First-principles data

With ωB97M-V//ωB97X-D3(BJ), we obtain for gaseous Ni(OH)(iPr-amd) (name: (N,N'-diisopropylacetamidinato)(hydroxo)nickel) a Ni 3d share of the extra electron's orbital in the relaxed anion of 83 %, a Ni 4s share of the extra electron's orbital in the relaxed anion of 12 % and a root-mean-square radius of the extra electron's orbital in the relaxed anion of 1.1 Å.